rhombohedral Co₃Fe₁₄Er₂ in R-3m, no. 166, transition: Curie
functional: r²SCAN disordered spins
mean-field Curie temperature from disordered local moments: 2388 K

LiMgMn3Si8B48 in Pm, transition: Curie
functional: r²SCAN disordered spins
mean-field Curie temperature from disordered local moments: 201 K